Computed values

1. TlInI<sub>2</sub> [R-3m, No. 166], carriers: electrons: a calculation of masses (PBEsol's bands fitted to HSE06's, with spin-orbit coupling) n-type DOS effective mass m<sub>d</sub>* at the HSE06 level 0.60 m₀, assured DOS mass m<sub>d</sub>* for electrons from HSE06 0.28 m₀, smallest HSE06 direct gap between the first and second conduction bands near the band edge 1.15 eV, limited electron density-of-states effective mass (HSE06) 0.28 m₀